DFT results

- Ru diffusion along the Σ9 (114)[1-10] STGB in bcc Mo: PBEsol (remark: the same calculation in r2SCAN missed its lab check) energy change on segregation from the lowest-energy site in bulk Mo (negative if energetically favourable) -1.12 eV
- Zn transport along the coincidence interface of Mo(110) with β-Si3N4(0001), 15:2 lattice match, 19.5° rotation, strains of 3.6% and 1.5% in Si3N4: PBEsol (remark: the same calculation in r2SCAN missed its lab check; an idealized interface) energy change on segregation from the lowest-energy site in bulk Mo (negative if energetically favourable) -0.70 eV